{"formula": "FeNi2Rh3", "sg": "Cmmm", "xc": "r²SCAN", "mean Bader basin volume V_Bader of Fe [Å^3]": 10.1, "mean Bader basin volume V_Bader of Ni [Å^3]": 10.6, "mean Bader basin volume V_Bader of Rh [Å^3]": 15.0}
{"formula": "GeS3Sr", "sg": "C2/m", "xc": "r2SCAN+rVV10", "mean Bader basin volume V_Bader of Sr [Å^3]": 19.6, "mean Bader basin volume V_Bader of Ge [Å^3]": 12.7, "mean Bader basin volume V_Bader of S [Å^3]": 29.3}
{"formula": "K2CuSbCl6", "sg": "P1", "xc": "r2SCAN+rVV10", "mean Bader basin volume V_Bader of K [Å^3]": 21.8, "mean Bader basin volume V_Bader of Cu [Å^3]": 14.4, "mean Bader basin volume V_Bader of Sb [Å^3]": 19.5, "mean Bader basin volume V_Bader of Cl [Å^3]": 33.0}
{"formula": "Sr2InRhO6", "sg": "P21/c", "xc": "r²SCAN", "mean Bader basin volume V_Bader of Sr [Å^3]": 15.9, "mean Bader basin volume V_Bader of In [Å^3]": 11.1, "mean Bader basin volume V_Bader of Rh [Å^3]": 10.0, "mean Bader basin volume V_Bader of O [Å^3]": 12.9}
{"formula": "La2Pt3Zn6", "sg": "P-62m", "xc": "r²SCAN", "mean Bader basin volume V_Bader of La [Å^3]": 20.9, "mean Bader basin volume V_Bader of Pt [Å^3]": 25.4, "mean Bader basin volume V_Bader of Zn [Å^3]": 15.3}
{"formula": "K3AgF6", "sg": "P21/c", "xc": "r²SCAN", "mean Bader basin volume V_Bader of K [Å^3]": 19.6, "mean Bader basin volume V_Bader of Ag [Å^3]": 12.5, "mean Bader basin volume V_Bader of F [Å^3]": 17.0}
{"formula": "FeZn3Zr2", "sg": "R-3m", "xc": "r²SCAN", "mean Bader basin volume V_Bader of Zr [Å^3]": 16.4, "mean Bader basin volume V_Bader of Fe [Å^3]": 16.5, "mean Bader basin volume V_Bader of Zn [Å^3]": 16.1}
{"formula": "La2IrPt4Ga3", "sg": "P-4m2", "xc": "r²SCAN", "mean Bader basin volume V_Bader of La [Å^3]": 20.5, "mean Bader basin volume V_Bader of Ir [Å^3]": 20.9, "mean Bader basin volume V_Bader of Pt [Å^3]": 22.6, "mean Bader basin volume V_Bader of Ga [Å^3]": 13.6}
{"formula": "C7H6FNO", "sg": "P2_1/c", "xc": "r2SCAN+rVV10", "mean Bader basin volume V_Bader of C [Å^3]": 9.9, "mean Bader basin volume V_Bader of H [Å^3]": 5.1, "mean Bader basin volume V_Bader of O [Å^3]": 17.5, "mean Bader basin volume V_Bader of N [Å^3]": 17.4, "mean Bader basin volume V_Bader of F [Å^3]": 16.7}
{"formula": "GdTcRhSi2", "sg": "I-4m2", "xc": "r²SCAN", "mean Bader basin volume V_Bader of Gd [Å^3]": 16.8, "mean Bader basin volume V_Bader of Tc [Å^3]": 19.0, "mean Bader basin volume V_Bader of Rh [Å^3]": 19.4, "mean Bader basin volume V_Bader of Si [Å^3]": 14.8}
{"formula": "MnPd9Pt2", "sg": "P4/mmm", "xc": "r²SCAN", "mean Bader basin volume V_Bader of Mn [Å^3]": 10.7, "mean Bader basin volume V_Bader of Pd [Å^3]": 15.0, "mean Bader basin volume V_Bader of Pt [Å^3]": 17.0}
{"formula": "Al2MnNiPt2Ti2", "sg": "P-4m2", "xc": "r²SCAN", "mean Bader basin volume V_Bader of Ti [Å^3]": 9.1, "mean Bader basin volume V_Bader of Mn [Å^3]": 14.6, "mean Bader basin volume V_Bader of Ni [Å^3]": 14.8, "mean Bader basin volume V_Bader of Pt [Å^3]": 25.2, "mean Bader basin volume V_Bader of Al [Å^3]": 6.1}
{"formula": "La6RhZn", "sg": "I4/mmm", "xc": "r²SCAN", "mean Bader basin volume V_Bader of La [Å^3]": 32.1, "mean Bader basin volume V_Bader of Rh [Å^3]": 31.7, "mean Bader basin volume V_Bader of Zn [Å^3]": 26.0}
{"formula": "AuPd5Zn4", "sg": "P4/mmm", "xc": "r²SCAN", "mean Bader basin volume V_Bader of Pd [Å^3]": 16.3, "mean Bader basin volume V_Bader of Au [Å^3]": 17.8, "mean Bader basin volume V_Bader of Zn [Å^3]": 11.1}
{"formula": "Sr2MgAu4Ga3", "sg": "P-4m2", "xc": "r²SCAN", "mean Bader basin volume V_Bader of Sr [Å^3]": 19.2, "mean Bader basin volume V_Bader of Mg [Å^3]": 7.1, "mean Bader basin volume V_Bader of Au [Å^3]": 29.9, "mean Bader basin volume V_Bader of Ga [Å^3]": 17.8}
{"formula": "As2Ca2Pd", "sg": "C2/m", "xc": "r²SCAN", "mean Bader basin volume V_Bader of Ca [Å^3]": 14.2, "mean Bader basin volume V_Bader of Pd [Å^3]": 24.6, "mean Bader basin volume V_Bader of As [Å^3]": 29.4}
{"formula": "TlGdP4O12", "sg": "C2/c", "xc": "r²SCAN", "mean Bader basin volume V_Bader of Tl [Å^3]": 30.2, "mean Bader basin volume V_Bader of Gd [Å^3]": 14.0, "mean Bader basin volume V_Bader of P [Å^3]": 2.9, "mean Bader basin volume V_Bader of O [Å^3]": 15.7}
{"formula": "HfZr2NiCu2In3", "sg": "Amm2", "xc": "r²SCAN", "mean Bader basin volume V_Bader of Hf [Å^3]": 16.0, "mean Bader basin volume V_Bader of Zr [Å^3]": 15.7, "mean Bader basin volume V_Bader of Ni [Å^3]": 16.2, "mean Bader basin volume V_Bader of Cu [Å^3]": 18.6, "mean Bader basin volume V_Bader of In [Å^3]": 20.5}
{"formula": "AuPtSn2", "sg": "P-3m1", "xc": "r²SCAN", "mean Bader basin volume V_Bader of Pt [Å^3]": 22.5, "mean Bader basin volume V_Bader of Au [Å^3]": 23.3, "mean Bader basin volume V_Bader of Sn [Å^3]": 20.1}
{"formula": "CaF6Ga", "sg": "Fm-3m", "xc": "r²SCAN", "mean Bader basin volume V_Bader of Ca [Å^3]": 12.0, "mean Bader basin volume V_Bader of Ga [Å^3]": 6.3, "mean Bader basin volume V_Bader of F [Å^3]": 17.0}
{"formula": "Cu2Mn3O8", "sg": "C2/m", "xc": "r2SCAN+U", "mean Bader basin volume V_Bader of Cu [Å^3]": 9.6, "mean Bader basin volume V_Bader of Mn [Å^3]": 6.7, "mean Bader basin volume V_Bader of O [Å^3]": 11.5}
{"formula": "AgGa2S4", "sg": "P-42m", "xc": "r²SCAN", "mean Bader basin volume V_Bader of Ag [Å^3]": 21.6, "mean Bader basin volume V_Bader of Ga [Å^3]": 12.3, "mean Bader basin volume V_Bader of S [Å^3]": 27.2}
{"formula": "Hf4IrNi", "sg": "I422", "xc": "r²SCAN", "mean Bader basin volume V_Bader of Hf [Å^3]": 17.4, "mean Bader basin volume V_Bader of Ni [Å^3]": 17.9, "mean Bader basin volume V_Bader of Ir [Å^3]": 25.1}
{"formula": "MoV6W5", "sg": "Immm", "xc": "r²SCAN", "mean Bader basin volume V_Bader of V [Å^3]": 10.2, "mean Bader basin volume V_Bader of W [Å^3]": 18.8, "mean Bader basin volume V_Bader of Mo [Å^3]": 17.1}